Calculated properties

crystal & space group & case & functional & result \\
\hline
Co$_4$PdNi & Amm2, no. 38 & (110) facet, film 6.4 angstroms in thickness & EAM (force field) & surface energy 2.05 J/m2 \\
Zr2Pd9Zn & P4/mmm & Li substituting for Pd (site 4 of 4), 1 in 36 & DFT (PBEsol) & density of states within about 0.4 eV of the Fermi level 0.463 states/eV per atom \\